First-principles data

RuMo2Ti (space group Immm) (constrained to the TiV2Ru lattice) was studied in HSE12s, where its calculated Eg equals 0.0 eV.
SnAgLa (space group F-43m) was studied in r2SCAN meta-GGA, where its calculated Eg equals 0.0 eV.